Simulation summary

CsPSSe2 in Immm (-0.8% uniaxial strain along [100]) was studied in PET-OMAD-S (machine-learned potential), where its energy difference ΔE with respect to the unstrained lattice equals 0.173 meV/atom and its σ (uniaxial, tension positive) equals -0.235 GPa.
Within PET-OMat-S (machine-learned potential), sodium metagallate in I-42d (under biaxial strain of -1% in the (100) plane) is found to have an energy difference ΔE with respect to the unstrained lattice of 1.016 meV/atom and an average in-plane stress (tensile positive) of -1.226 GPa.
Within r²SCAN, BaSr2Tl3S3Cl3 in Cm (under biaxial strain of +2% in the (001) plane) is found to have an energy difference ΔE with respect to the unstrained lattice of 3.842 meV/atom and an average in-plane stress (tensile positive) of 0.940 GPa.
K2NiF4-type calcium orthosilicate (under biaxial strain of +3% in the (100) plane) was studied in SOGGA, where its energy difference ΔE with respect to the unstrained lattice equals 17.64 meV/atom and its average in-plane stress (tensile positive) equals 8.802 GPa.